Ba3BiCl3Sb2Sr3 in Cm; DFT-LDA (remark: doubtful: it includes the strain energy of another functional's geometry); enthalpy of mixing ΔH_mix from the R3m end members BaSrSbCl and BaSrBiCl 0.177 meV atom⁻¹